Computed values

bare TiN(100), reaction [C4H9O3P]H* + MoO2Cl2 → [C4H9O3P]MoO2Cl* + HCl at a full inhibitor layer of butylphosphonic acid (bound by BuPO3H2 → PC4H10O3* + ½ H2; 5.6 per nm²), less one molecule per cell,, 1.78 nm² cell / rev-vdW-DF2//r2SCAN+rVV10 (remark: not checked against measurements; the top may be a constrained point on the way into the layer) / apparent barrier (transition state vs. separated reactants): 0.22 eV
bare Ru(0001) slab, reaction Ru(EtCp)(dmpd) → C14H19Ru* + H* (by C-H scission; Ru(EtCp)(dmpd) = (2,4-dimethylpentadienyl)(ethylcyclopentadienyl)ruthenium) at a full inhibitor layer of trimethoxy(propyl)silane (bound by Si(nPr)(OMe)3 → SiC6H15O3* + ½ H2; 1.9 per nm²), less one molecule per cell,, 1.57 nm² cell / optB88-vdW//r2SCAN+rVV10 (remark: not checked against measurements) / apparent barrier (transition state vs. separated reactants): -0.94 eV / activation barrier from the adsorbed state: 0.25 eV / transition-state energy difference between the inhibited and uninhibited surfaces (inhibited − uninhibited, each at its best site): 0.11 eV / final-state energy with products adsorbed, relative to reactants at infinite separation: -1.57 eV